Simulation summary

Ni(dmap) adsorbed on Ni/Si-terminated NiSi(111) precovered with 10.4 O per nm², 1.16 nm² cell, dmap: 1-dimethylamino-2-propoxide
functional: rev-vdW-DF2
remark: the surface itself rearranges; the layer rearranges into a lower form than its reference; the layer has a lower arrangement that the search missed; the search may have missed a lower arrangement of the layer; may include a further rebuilding of the surface
d_Ni–N of the adsorbed species: 2.06 Å
longest C-N bond length in the adsorbate: 1.50 Å